Simulation summary

With r2SCAN meta-GGA, we obtain for cubic NZr (space group Fm-3m, #225) (constant hydrostatic P = 4 GPa, tension ∥ [100], other σ<sub>ij</sub> relaxed, σ and ε referenced to the state under P alone) (remark: past the first instability in r2SCAN) a volume change (at 10% tensile strain) of 6.9 %, a volume change (at 12.5% tensile strain) of 8.6 %, a volume change (at 15% tensile strain) of 10.3 % and a volume change (at 17.5% tensile strain) of 11.9 %.
Calculations on the reaction Si-O + HBr → Si-Br + H-O of one molecule with one Si-O bond in La<sub>2</sub>Si<sub>2</sub>O<sub>7</sub> with an amorphous structure (at one 1.61 Å bond chosen for a low-energy saddle point, where the Si under attack has 4 O neighbours and the leaving O has 1 Si and 2 La, its other bonds lying at 97° and 113° to this one) with PBE0-D3(BJ) on r2SCAN+rVV10 geometries (remark: a learned potential made the glass; the molecule splits at another bond first; the attacked bond doesn't fully break) yield a calculated gap of the cell at Γ (in the product) of 6.34 eV.
Calculations on TiO2 (space group P42/mnm) (rutile-type structure, in tension along [100], other stresses relaxed) with r2SCAN meta-GGA (remark: past the first instability in r2SCAN) yield a volume change (at 32.5% tensile strain) of 14.4 % and a volume change (at 35% tensile strain) of 16.0 %.
Calculations on an O atom (bonded to 4 Ga; 3.79 Å from the defect) at interstitial H (charge -1; as H on metal; nearest metals Ga at 1.7 Å, Ga at 1.9 Å, Ga at 2.8 Å, Ga at 3.2 Å and Ga at 3.3 Å) in glassy Ga<sub>2</sub>O<sub>3</sub> with HSE06 on r2SCAN geometries (remark: such values missed their lab check; a learned potential made the glass; usually not the lowest form at this charge) yield a quadrupole coupling C_Q of ¹⁷O of -2.33 MHz.